Computed values

| Formula | Method | Ir-Si distance (new bond in the first product) [Å] | Ir-Si Mayer bond order (new bond in the first product) | Hirshfeld charge on the Ir in the first product [e] | H-Cl distance (new bond in the second product) [Å] | H-Cl Mayer bond order (new bond in the second product) |
|---|---|---|---|---|---|---|
| gas-phase silylation reaction IrCl3 + SiHCl3 → Ir(SiCl3)Cl2 + HCl | ωB97X-D3(BJ) | 2.30 | 1.03 | 0.18 | 1.28 | 0.99 |